According to DFT-LDA, a film with its surfaces parallel to the (010) planes of Ru2PtGa3 (around 13 Å thick, {110} surface in the parent cubic setting, substitutional Fe on the outermost Ru sites) has a work function of 4.89 eV.